With PET-MAD-S 1.6 (machine-learned potential), we obtain for Hf2ZnSi [P2_1/m, monoclinic] a frequency of the lowest Γ-point optical mode (negative values denote imaginary frequencies) of 83.34 cm^-1.